Formula & System & Theory & Remark & Result \\
\hline
a free-standing (110) film of 6 cation layers cut from tetragonal (P42/nmc) ZrO2 & indexed on a 3.6 × 3.6 × 5.2 Å cell, with 1 HCl taken up on each face per 26 Å² cell & one-shot HSE06 on r²SCAN+rVV10 orbitals and geometries & not checked against measurements; the film left that phase as it relaxed, and what it became depends on the search & slab energy in excess of the bulk crystal and free HCl at 0 K, divided by the total area of both surfaces 0.159 J/m²; ΔE vs. bulk m-phase (P21/c) and free HCl at 0 K 140.4 meV per cation; ΔE per adsorbed HCl with respect to the clean film (negative when adsorption is favored) -2.685 eV \\
isolated Al2O3(001) slab of 2 cation layers built from the θ phase (C2/m) & clean slab, indexed to a 11.8 × 2.9 × 5.6 Å bulk cell & PBEsol on r²SCAN+rVV10 geometries & not checked against measurements; the film left that phase as it relaxed, and what it became depends on the search & slab energy in excess of the bulk crystal divided by the total area of both surfaces 1.142 J/m²; energy relative to the bulk α (corundum, R-3c) phase 704.0 meV per cation; absolute vacuum-level difference between the two surfaces 0.00 eV \\
freestanding Hf0.5Zr0.5O2 membrane with (011) faces and 8 cation layers, derived from the polar oIII polymorph (Pca2_1) & polar axis: c, ordering: alternate Hf and Zr planes, adsorbate loading per face: 3 NH3 per 37 Å² & LDA on r²SCAN+rVV10 geometries & not checked against measurements; includes the effect of the field from its faces' net charge & slab energy in excess of the bulk crystal and free NH3 at 0 K, divided by the total area of both surfaces 0.174 J/m²; ΔE vs. bulk m-phase (P21/c) and free NH3 at 0 K 94.2 meV per cation \\
substrate-free ultrathin HfO2 film (polar orthorhombic Pmn21 parent phase, (011) orientation, 8 cation layers) & bare slab, face polarity assigned from the unrelaxed cut, indices in the 3.4 × 5.1 × 3.8 Å basis & PBEsol on r²SCAN+rVV10 geometries & not checked against measurements; the film left that phase as it relaxed, and what it became depends on the search; the phase may yet survive in DFT; a lower form may have been missed & slab energy in excess of the bulk crystal divided by the total area of both surfaces 0.668 J/m²; E_rel (reference: bulk monoclinic P21/c) 228.3 meV per cation; E_vac(P+ face) − E_vac(P− face) 0.00 eV \\